Calculated properties

Crystal  System  Method  Remark  Result
a free-standing (101) film of 6 cation layers cut from tetragonal (P42/nmc) HfO2  indexed on a 3.6 × 3.6 × 5.2 Å cell, bare, doped with 2 Y for Hf and 1 O vacancy per 45 Å² cell, dopants in the outermost cation layer  r2SCAN on r2SCAN+rVV10 geometries  not checked against measurements; the doped film is only metastable  solution energy relative to bixbyite Y2O3 and monoclinic HfO2 -0.885 eV per Y; Δ(E_vac,near − E_vac,far) on doping (faces near to and far from the dopants) -0.11 eV
substrate-free ZrO2 film 6 cation layers thick, cut parallel to the (101) plane of the tetragonal P42/nmc crystal  indexed on a 3.6 × 3.6 × 5.2 Å cell, 1×2 cell, bare, doped with 2 Y for Zr and 1 O vacancy per 91 Å² cell, dopants in the outermost cation layer  LDA on r2SCAN+rVV10 geometries  not checked against measurements  solution energy relative to bixbyite Y2O3 and monoclinic ZrO2 -0.751 eV per Y; Δ(E_vac,near − E_vac,far) on doping (faces near to and far from the dopants) -0.38 eV
free-standing α-Al2O3(0001) slab (corundum, R-3c) with 7 cation layers  indexed on a 4.8 × 4.8 × 13.0 Å cell, 2×2 cell, bare, doped with 1 Y for Al per 78 Å² cell, dopants in the middle layers  r2SCAN+rVV10  not checked against measurements  solution energy (taking up bixbyite Y2O3 and giving off corundum) 2.652 eV per Y; magnitude of the change in the vacuum-level step ΔE_vac due to doping 0.39 eV
a free-standing (-111) film of 6 cation layers cut from monoclinic (P21/c) Hf0.5Zr0.5O2  Hf and Zr in alternate planes, bare, doped with 2 Y for Hf and 1 O vacancy per 44 Å² cell, dopants in the outermost cation layer  LDA on r2SCAN+rVV10 geometries  not checked against measurements  solution energy relative to bixbyite Y2O3 and monoclinic HfO2 -0.405 eV per Y; Δ(E_vac,near − E_vac,far) on doping (faces near to and far from the dopants) -1.07 eV